Simulation summary

compound	case	method	remark	initial-state contribution to the Ga 1s binding energy shift from the average over Ga atoms in the defect-free film [eV]
amorphous phase of InGaZnO4 (270 K/ps quench)	Ga atom (neighbours O at 1.84, 1.86, 1.86 and 1.88 Å; nearest metal In at 3.01 Å), quenched, defect-free, sample ID 1	r2SCAN meta-GGA	not checked against measurements; a learned potential made the glass	-0.03